{"formula": "WInAs3", "sg": "R-3c, rhombohedral", "case": "at the lattice parameters of LaWAs3", "xc": "DFT (PBEsol)", "mean distance to the nearest neighbour [Å]": 2.603, "mean distance from the In site to its 11 nearest neighbours [Å]": 3.246}
{"formula": "Fe2BiAlO6", "sg": "R3, rhombohedral", "case": "at the lattice parameters of ScBiFe2O6", "xc": "DFT (PBE)", "mean distance to the nearest neighbour [Å]": 2.005, "mean distance from the Al site to its 6 nearest neighbours [Å]": 1.997}
{"formula": "TaLi7O6", "sg": "R3, rhombohedral", "case": "ε = -1.5% along [0001], all other strain components zero", "xc": "DFT (LDA)", "mean distance to the nearest neighbour [Å]": 1.877, "shortest distance from O to its first shell of neighbours [Å]": 1.819, "longest distance from O to its first shell of neighbours [Å]": 2.043}
{"formula": "Co3PtGe2Si2", "sg": "Pm, monoclinic", "case": "ε = +2% along [001], all other strain components zero", "xc": "DFT (r2SCAN)", "mean distance to the nearest neighbour [Å]": 2.335, "shortest distance from Co to its first shell of neighbours [Å]": 2.249, "longest distance from Co to its first shell of neighbours [Å]": 2.987}
{"formula": "germanium monophosphide", "case": "2D sheet, biaxially strained in plane by -1.2%", "xc": "DFT (PBEsol)", "mean distance to the nearest neighbour [Å]": 2.338, "height between the outermost atoms [Å]": 5.010, "shortest distance from P to its first shell of neighbours [Å]": 2.332, "longest distance from P to its first shell of neighbours [Å]": 2.362}
{"formula": "kesterite copper magnesium tin sulfide", "case": "(001) in-plane biaxial strain of +3%, no out-of-plane cell relaxation", "xc": "DFT (PBE)", "mean distance to the nearest neighbour [Å]": 2.408, "shortest distance from Mg to its first shell of neighbours [Å]": 2.511, "longest distance from Mg to its first shell of neighbours [Å]": 2.511}
{"formula": "Mn2AsPS6", "case": "2D sheet, biaxially strained in plane by +1.5%", "xc": "DFT (r2SCAN)", "mean distance to the nearest neighbour [Å]": 2.257, "height between the outermost atoms [Å]": 3.033, "shortest distance from Mn to its first shell of neighbours [Å]": 2.419, "longest distance from Mn to its first shell of neighbours [Å]": 2.626}
{"formula": "ordered Sn2.25Si0.75O4", "sg": "C222, orthorhombic", "case": "(001) in-plane biaxial strain of +3%, no out-of-plane cell relaxation", "xc": "DFT (r2SCAN)", "mean distance to the nearest neighbour [Å]": 1.923, "shortest distance from Si to its first shell of neighbours [Å]": 1.789, "longest distance from Si to its first shell of neighbours [Å]": 1.877}